{"formula": "OsHfK2O6", "sg": "Fm-3m, #225", "xc": "r2SCAN meta-GGA", "heat of formation [eV atom⁻¹]": -2.25}
{"formula": "Ir2La4S", "sg": "C2/m, #12", "xc": "r2SCAN meta-GGA", "elastic stiffness constant C46 [GPa]": 0.3}
{"formula": "K2Sb2Se3S", "sg": "P1, #1", "xc": "r2SCAN+rVV10", "conduction-band effective mass at 7° from the a axis [m0]": 0.20, "electron effective mass me* (8° off the b-axis) [m0]": 0.78, "electron effective mass at 9° from the normal to the ab plane [m0]": 3.9}
{"formula": "ULi2O3", "sg": "Cmmm, #65", "xc": "r2SCAN+U", "heat of formation [eV atom⁻¹]": -2.83}
{"formula": "Ir5Sc2Sb", "sg": "Pbam, #55", "xc": "r2SCAN meta-GGA", "magnitude of the Sb quadrupole coupling constant [MHz]": 120, "maximum antimony nuclear quadrupole resonance (NQR) frequency [MHz]": 33.8}
{"formula": "Np2MnRb2S6", "sg": "C2/m, #12", "xc": "r2SCAN+rVV10 shifted to the HSE06 gap", "refractive index n for 589 nm light polarised normal to (001)": 2.15, "refractive index at 589 nm for light polarized at 34° to b": 2.59, "refractive index at 589 nm for light polarized at 34° to a": 2.79}
{"formula": "SnSc2Tl2S6", "sg": "C2/m, #12", "xc": "r2SCAN+rVV10", "5p-projected electron count per Sn site in the occupied bands": 2.0, "3p-projected electron count per S site in the occupied bands": 4.7, "sulfur 3p band centre (filled states only, valence band top at zero) [eV]": -2.47}
{"formula": "RuMoV3", "sg": "C2/m, #12", "xc": "r2SCAN meta-GGA", "absorption cross section per particle volume (C_abs/V) for a small sphere immersed in water, 400 to 700 nm [μm²/μm³]": 8.0, "absorption cross section per particle volume (C_abs/V) for a small sphere immersed in water, 700 to 1350 nm [μm²/μm³]": 3.3}
{"formula": "Ta5Mn24", "sg": "I-43m", "xc": "r2SCAN meta-GGA", "volume scaling exponent of the magnetic moment": 1.35, "bulk modulus (K) [GPa]": 83.2}
{"formula": "Sc4PdAg", "sg": "F-43m", "xc": "r2SCAN meta-GGA", "heat of formation [eV atom⁻¹]": -0.44}
{"formula": "Ga3LaGe", "sg": "Cmcm, #63", "xc": "r2SCAN meta-GGA", "density of electronic states at εF [per eV per atom]": 0.37}
{"formula": "AlAg2Ca5", "sg": "I4/mcm, #140", "xc": "r2SCAN meta-GGA", "4d-projected electron count per Ag site in the occupied bands": 9.9, "silver 4d band centre (filled states only, Fermi level at zero) [eV]": -5.18, "3p-projected electron count per Al site in the occupied bands": 3.6, "aluminum 3p band centre (filled states only, Fermi level at zero) [eV]": -1.14}